DFT results

We ran LDA on F(i)⁰ in ordered Mg0.5Zn0.5S0.75Te0.25 (#156) (32-atom host supercell) (remark: doubtful: the moment doesn't fit the electron count, so bands are partly filled on this k-mesh) and found that its net spin magnetic moment per cell is 0.561 Bohr magnetons and its largest local spin magnetic moment μ_spin is 0.103 Bohr magnetons.